Within PBEsol+D3(BJ), substitutional antimony on the phosphorus site in montebrasite (LiHAlPO₅) (1 in 4) is found to have a theoretical widest gap near the Fermi level of 3.757 eV and a theoretical gap between filled and empty levels of 3.757 eV.
A neutral antimony antisite on the hafnium site (4-fold site) in Hf5 Sb3 (Fmmm, #69) (32-atom cell) was studied in optPBE-vdW, where its density of states within about 0.4 eV of the Fermi level equals 0.483 states/eV per atom.
Within TM, substitutional nitrogen on the boron site in B1 Co6 Ta2 (Fm-3m, #225) (1 in 4) is found to have a density of states within about 0.4 eV of the Fermi level of 0.569 states/eV per atom, a spin polarisation near the Fermi level of -10.28 %, a net spin moment of the cell of 1.73 μB and a largest spin moment on one atom of 0.126 μB.
The (001) surface of cubic CaZrF6 (Fm-3m) (8.5 Å film) was studied in HSE06, where its mean distance to the nearest neighbour equals 2.026 Å, its distance between the film's outermost nuclei equals 8.494 Å and its shortest distance between two atoms equals 1.904 Å.